4H-SiC (P6<sub>3</sub>mc), Ga<sub>Si</sub>–H<sub>i</sub> pair, 4H polytype, charge 0, C1 symmetry, atom: the defect's H, with 1 C and 1 Ga as neighbours; DFT-r2SCAN; C–H–Ga bond angle 122 °